{"compound": "triclinic Sb8Se3S9", "space_group": "P-1", "system": "selenium vacancy defect (Vac_Se), atomic position 2i: 0.27, 0.3, 0.29", "method": "DFT-HSE06", "remark": "further charges may be stable", "(0/2+) charge transition level above the VBM [eV]": 1.06, "(0/2+) charge transition level below the CBM [eV]": 0.62}